Calculations on a surface Si atom (bonded to 3 C, and to C of the adsorbate; level with the adsorbate-free surface's top heavy atom) beside reacted CF2 (turned into CHF2 (with H from the slab, on Si)) on Si-face 4H-SiC(0001) with 1 ML of H in on-top sites (adsorbed at an areal density of 1.02/nm²) with r2SCAN on r2SCAN+rVV10 geometries (remark: other products may be lower) yield an initial-state Bader charge of Si (no core hole) of 2.74 e and a Bader charge of Si with the core hole (hole charge included) of 1.66 e.
With r2SCAN on r2SCAN+rVV10 geometries, we obtain for a Si atom (in SiH3; bonded to 3 H, and to N of the surface) of reacted SiH4 (split into SiH3 (on N and Si) and H (on Si)) on bare β-Si3N4(0001) (coverage 0.67 per nm²) (remark: the surface is metastable, as it has a lower form; other products may be lower) an initial-state Bader charge of Si (no core hole) of 2.72 e, a Bader charge of Si with the core hole (hole charge included) of 1.98 e and an extra electrons in the adsorbate's Bader volumes with the core hole relative to the ground state (overestimate of charge transfer) of 0.55.
Calculations on a defect pair of F in an interstitial position and a F-on-O substitution in alpha-quartz O₂Si [P3₂21, #154] (net charge 0 e) with r²SCAN yield a QTAIM charge of a single Si atom 4.8 Å away from the defect centre of 3.24 e and a QTAIM charge of a single Si atom 4.9 Å away from the defect centre of 3.23 e.
With r2SCAN on r2SCAN+rVV10 geometries, we obtain for a surface Si atom (bonded to Cl and Si, and to 2 F of the adsorbate; 0.1 Å above the adsorbate-free surface's top heavy atom) beside reacted ClF3 (split into Cl (on Si) and 3 × F (on Si)) on Si(100)-(2×1), with one Cl on each dimer atom (coverage 0.85 per nm²) (remark: other products may be lower) an initial-state Bader charge of Si (no core hole) of 2.30 e and a Bader charge of Si with the core hole (hole charge included) of 1.98 e.
With r2SCAN on r2SCAN+rVV10 geometries, we obtain for a Si atom (bonded to 4 F, and to O of the surface) of intact adsorbed SiF4 on amorphous Al₂O₃ bearing 7.2 OH groups per square nanometer (adsorbed at an areal density of 0.90/nm²) (remark: one small patch, and a learned potential made the glass; the surface is metastable, as it has a lower form; a bond of the surface opens) an initial-state Bader charge of Si (no core hole) of 3.28 e, a Bader charge of Si with the core hole (hole charge included) of 3.56 e and an extra electrons in the adsorbate's Bader volumes with the core hole relative to the ground state (overestimate of charge transfer) of 0.24.
With r²SCAN, we obtain for Si on Hf's site in HfSiO4 [I41/amd] (charge 0) a QTAIM charge of a single Si atom 0.0 Å away from the defect centre of 3.19 e, a mean Bader charge per atom for 4 O atoms lying 1.8 Å from the defect center of -1.58 e, a QTAIM charge of a single O atom 1.9 Å away from the defect centre of -1.55 e, a QTAIM charge of a single O atom 2.4 Å away from the defect centre of -1.48 e, a QTAIM charge of a single Si atom 2.6 Å away from the defect centre of 3.18 e and a mean Bader charge per atom for 2 O atoms lying 3.0 Å from the defect center of -1.47 e.
Calculations on a surface Si atom (bonded to 3 Co and 3 Si, and to Si of the adsorbate; level with the adsorbate-free surface's top heavy atom; one of 2 alike) beside reacted SiH2I2 (split into SiH2 (on Co and Si) and 2 × I (on Co and Si)) on bare CoSi₂(111) slab whose topmost trilayer is Si–Co–Si (adsorbed at an areal density of 0.91/nm²) with r2SCAN on r2SCAN+rVV10 geometries (remark: other products may be lower) yield an initial-state Bader charge of Si (no core hole) of 0.52 e and a Bader charge of Si with the core hole (hole charge included) of -0.47 e.
With r²SCAN, we obtain for B on Si's site next to a vacancy of O in Si2N2O [Cmc21] (charge +1) (remark: the vacancy's electrons may be shared out unevenly) a QTAIM charge of a single Si atom 4.0 Å away from the defect centre of 3.13 e, a QTAIM charge of a single Si atom 4.1 Å away from the defect centre of 3.13 e, a QTAIM charge of a single Si atom 4.7 Å away from the defect centre of 3.13 e and a QTAIM charge of a single Si atom 4.8 Å away from the defect centre of 3.13 e.
Calculations on a Si atom (bonded to 3 H and N, and to 2 Cu of the surface) of intact adsorbed SiH3(NiPr2) on pristine Cu(111) (adsorbed at an areal density of 1.14/nm²) with r2SCAN on r2SCAN+rVV10 geometries (remark: at best metastable, as a reacted form is lower) yield an initial-state Bader charge of Si (no core hole) of 2.35 e, a Bader charge of Si with the core hole (hole charge included) of 1.34 e and an extra electrons in the adsorbate's Bader volumes with the core hole relative to the ground state (overestimate of charge transfer) of 0.97.
Calculations on a Si atom (bonded to 2 F, and to 2 Ni of the surface) of intact adsorbed SiF2 on NiAl(110) (clean surface) (adsorbed at an areal density of 1.08/nm²) with r2SCAN on r2SCAN+rVV10 geometries yield an initial-state Bader charge of Si (no core hole) of 1.77 e, a Bader charge of Si with the core hole (hole charge included) of 1.17 e and an extra electrons in the adsorbate's Bader volumes with the core hole relative to the ground state (overestimate of charge transfer) of 1.45.
Calculations on Si diffusion by exchange with a vacancy in B₂Ti [P6/mmm, #191] (on the Ti sublattice, in a pair with one Ti vacancy) with r²SCAN yield a Bader atomic charge of silicon in the transition-state configuration of 1.08 e, a μ(Si) at the transition state of 0.06 Bohr magnetons, a defect relaxation volume in the saddle-point configuration of 4.7 Å^3, a nearest silicon-boron distance at the transition state of 2.13 Å and a nearest silicon-titanium distance at the transition state of 2.42 Å.
With r²SCAN, we obtain for a Si-on-Hf substitution in HfN [Fm3̄m, #225] a q_Bader(Si) of 2.75 e, a magnetic moment on the Si atom of 0.0 Bohr magnetons, a relaxation volume ΔV_rel of -5.3 Å^3 and a nearest Si–N separation of 2.02 Å.
With r2SCAN on r2SCAN+rVV10 geometries, we obtain for a surface Si atom (bonded to 4 Ni and Si, and to Si of the adsorbate; 0.2 Å above the adsorbate-free surface's top heavy atom) beside reacted SiMe3F (split into C3H9Si (on Si) and F (on Si)) on bare NiSi (010) substrate (Pnma axes, b < a, c) (adsorbed at an areal density of 0.89/nm²) (remark: the thin slab distorts; the surface is metastable, as it has a lower form; other products may be lower) an initial-state Bader charge of Si (no core hole) of 0.04 e and a Bader charge of Si with the core hole (hole charge included) of -0.83 e.